First-principles data

Crystal & Symmetry & System & Functional & Result \\
\hline
InGaZnO4 & P2/m & Li on Zn's site next to Si on Ga's site, Ga and Zn ordered in rows, charge +1, spin 1/2, about C1 symmetry & HSE & net spin magnetization summed over all Ga sites -0.01 electrons; net spin magnetization summed over all In sites 0.00 electrons; net spin magnetization summed over all Li sites -0.01 electrons; net spin magnetization summed over all O sites 1.02 electrons; net spin magnetization summed over all Si sites 0.00 electrons; net spin magnetization summed over all Zn sites 0.00 electrons \\
wurtzite GaN & P6$_{3}$mc, No. 186 & native N interstitial (N$_{\mathrm{i}}$), 0 charge state, S = 1/2, symmetry close to Cs & HSE & net spin magnetization summed over all Ga sites 0.07 electrons; net spin magnetization summed over all N sites 0.93 electrons \\